BEEF-vdW predicts that the (11-20) surface of CoPdNi2 (P-6m2) (7.7 Å film) has a magnetic moment of 0.87 μB/atom.
DFT (PBEsol) predicts that a (001) slab of TiPdSi (Pnma) (7.4 Å slab) has an E_vac − E_F of 4.11 eV.